Computed values

At the HSE06 on r2SCAN geometries level, an O atom (bonded to 2 In and 1 Zn; 3.38 Å from the defect) at an O vacancy holding two H (charge +2; as one H on metal and a hydroxyl; the missing O was bonded to 2 In and 1 Ga; nearest metals Ga at 1.7 Å, In at 2.0 Å, In at 2.4 Å, Ga at 3.3 Å and Zn at 3.8 Å) in low-density a-InGaZnO4 (ρ = 4.75 g/cm³) (remark: such values missed their lab check; a learned potential made the glass) shows a ¹⁷O quadrupole coupling C_Q (eQV_zz/h) of 3.98 MHz.
At the HSE06 on r2SCAN geometries level, an O atom (bonded to 1 In and 2 Zn; 2.18 Å from the defect) at an O vacancy (charge +2; the missing O was bonded to 1 In, 1 Ga and 2 Zn; nearest metals Zn at 1.9 Å, In at 2.4 Å, Zn at 2.8 Å, Ga at 2.8 Å and Ga at 3.6 Å) in amorphous phase of In-Ga-Zn-O with 2:1:1 cation stoichiometry (remark: such values missed their lab check; a learned potential made the glass; includes a lasting rearrangement of the glass) shows a ¹⁷O quadrupole coupling C_Q (eQV_zz/h) of 6.32 MHz.
According to HSE06 on r2SCAN geometries, an O atom (bonded to 2 In and 1 Ga at 1.90 to 2.06 Å) in a-InGaO (In:Ga = 1:1) (undefected host, quenched structure no. 2) (remark: such values missed their lab check; a learned potential made the glass) has a ¹⁷O quadrupole coupling C_Q (eQV_zz/h) of 6.06 MHz.
At the LAK on r2SCAN geometries level, an O atom (bonded to 2 Ga and 1 Zn; to 3 Ga and 1 Zn without the defect; 3.34 Å from the defect) at interstitial H (charge -1; as a hydroxyl; nearest metals Ga at 2.3 Å, Zn at 2.6 Å, Ga at 2.7 Å, Zn at 2.9 Å and Zn at 3.3 Å) in amorphous phase of In-Ga-Zn-O with 1:3:2 cation stoichiometry (remark: such values missed their lab check; a learned potential made the glass; metals trap two of the electrons, and in HSE06 such forms are almost never as stable as charge +1) shows a ¹⁷O quadrupole coupling C_Q (eQV_zz/h) of 2.59 MHz.
At the r²SCAN level, an O atom (bonded to 2 In and 1 Ga; 2.98 Å from the defect) at an O vacancy (charge 0; the missing O was bonded to 2 In and 1 Ga; nearest metals Ga at 1.6 Å, In at 2.0 Å, In at 2.2 Å, Ga at 3.0 Å and In at 3.5 Å) in a-InGaO (In:Ga = 3:1) (remark: such values missed their lab check; a learned potential made the glass) shows a ¹⁷O quadrupole coupling C_Q (eQV_zz/h) of 6.10 MHz and a quadrupolar asymmetry of 0.48.
At the r²SCAN level, an O atom (bonded to 2 In and 1 Ga; 2.62 Å from the defect) at an O vacancy holding two H (charge +2; as one H on metal and a hydroxyl; the missing O was bonded to 3 In; nearest metals In at 2.1 Å, In at 2.5 Å, Zn at 2.8 Å, In at 2.9 Å and Zn at 3.4 Å) in amorphous In-Ga-Zn oxide (In:Ga:Zn = 4:2:3) (remark: such values missed their lab check; a learned potential made the glass) shows a ¹⁷O quadrupole coupling C_Q (eQV_zz/h) of 5.67 MHz and a quadrupolar asymmetry of 0.69.
According to HSE06 on r2SCAN geometries, an O atom (bonded to 2 In and 1 Ga at 1.85 to 2.24 Å) in a-InGaO (In:Ga = 1:5) (undefected host, quenched structure no. 2) (remark: such values missed their lab check; a learned potential made the glass) has a ¹⁷O quadrupole coupling C_Q (eQV_zz/h) of 4.91 MHz.
According to HSE06 on r2SCAN geometries, an O atom (bonded to 3 Ga and 1 Zn; 2.59 Å from the defect) at an O vacancy holding one H (charge -1; as H on metal; the missing O was bonded to 3 Ga; nearest metals Ga at 1.5 Å, Ga at 1.7 Å, Ga at 2.1 Å, Ga at 3.2 Å and Ga at 3.4 Å) in amorphous Ga-Zn oxide (Ga:Zn = 5:1) (remark: such values missed their lab check; a learned potential made the glass; metals trap two of the electrons, and in HSE06 such forms are almost never as stable as charge +1) has a ¹⁷O quadrupole coupling C_Q (eQV_zz/h) of 1.41 MHz.